Task: estimate the GGA-PBEsol result for a Fe₄Co₃PtNi₂(110) slab (space group P4mm) (4.0 Å thick film).
Answer: density of states within about 0.2 eV of the Fermi level 0.841 states/eV per atom, spin polarisation near the Fermi level -52.23 % and largest spin moment on one atom 2.895 μB

Q: What does vdW-DF3-opt1 give for a B atom occupying a C lattice site (B(C)) in Mo₅Ge₃C (space group P6₃/mcm) (1 of 4 replaced)?
A: The density of states within about 0.4 eV of the Fermi level is 0.756 states/eV per atom.

Q: What does HSE06 give for BaYCuSe₃ (space group P2₁/m)?
A: The shortest distance between two atoms is 2.494 Å.

Task: estimate the HSE06 result for a Ba₂La₄As₃N₂(101) slab (space group I4/mmm) (4.8 Å thick film).
Answer: density of states within about 0.2 eV of the Fermi level 0.408 states/eV per atom

Q: What does HISS give for the (11-20) surface of Ca2SF2 (space group P-3m1) (9.7 Å film)?
A: The calculated smallest direct gap is 4.315 eV.

Q: What does vdW-DF-cx give for a neutral Si vacancy (next to 1 Ni, 3 Si and 3 Ti) in TiNi2Si6 (space group P-3m1) (36-atom cell)?
A: The density of states within about 0.4 eV of the Fermi level is 0.341 states/eV per atom.

Q: What does TPSS give for a neutral Nb vacancy in TiNbAl2 (space group P4/mmm) (32-atom cell, from the pure elements) (remark: doubtful: it includes the strain energy of another functional's geometry)?
A: The formation energy is 1.94 eV.

Task: estimate the GGA-PBEsol result for a SrPtZn(112̄0) slab (space group P6₃/mmc) (4.3 Å thick film).
Answer: surface energy 0.90 J/m²

Q: What does GGA-PBEsol give for an Y₂IrGe(010) slab (space group P2₁/m) (8.2 Å thick film)?
A: The work function is 3.62 eV.

Task: estimate the LDA result for a neutral Pt vacancy (V(Pt)) (site 2 of 3) in Mg₂Pt₅Sb (space group Pbam) (32-atom host supercell, chemical potentials taken from the elemental phases) (remark: doubtful: it includes the strain energy of another functional's geometry).
Answer: formation energy 1.32 eV

Task: estimate the HSE06 result for an ordered Hg₀.₅Zn₀.₅S(112̄0) slab (space group R3m) (4.0 Å thick film).
Answer: electron affinity 3.61 eV

Q: What does N12 give for Sr4SiGeO8 (space group Cmmm)?
A: The shear modulus (Hill average) is 83.47 GPa, the Young's modulus (Hill average) is 207.1 GPa, the highest zone-centre vibration of the computed cell is 749.8 cm⁻¹, the energy of mixing from Sr2SiO4 and Sr2GeO4 in the I4/mmm structure is -1.047 meV/atom, the Poisson's ratio (Hill average) is 0.241 and the longitudinal speed of sound in a polycrystal is 6.599 km/s.

Q: What does HSE06 give for neutral antisite Ca on the Au sublattice (Ca(Au)) in Ca₃Mg₂Au₃ (space group P3̄1m) (48-atom host supercell, chemical potentials taken from the elemental phases) (remark: doubtful: it includes the strain energy of another functional's geometry)?
A: The formation energy is 2.67 eV.

Q: What does HISS give for a (101̄0)-oriented slab of Nb₄V₂C₃ (thickness ≈ 9 Å, indexed as {11-20} in the underlying hexagonal cell, W substituted for the outermost Nb)?
A: The calculated band gap is 0.00 eV.

Task: estimate the optB88-vdW result for the (001) surface of Pd2Au8Ag (space group C2/m) (12.3 Å film).
Answer: work function 4.94 eV

Q: What does BEEF-vdW give for neutral antisite In on the S sublattice (In(S)) (site 2 of 2) in Sc₆InS₄ (space group P2₁/m) (44-atom host supercell, chemical potentials taken from the elemental phases) (remark: doubtful: it includes the strain energy of another functional's geometry)?
A: The formation energy is 4.52 eV.